Crystal & Space group & System & Method & Remark & Heat of formation [eV/atom] \\
\hline
Li$_{2}$PdBr$_{6}$ & #162 & sheet, 1 layer & vdW-DF2 & - & -1.09 \\
NiAg$_{2}$Cu$_{4}$ & #107 & - & LDA & doubtful: it includes the strain energy of another functional's geometry & 0.07 \\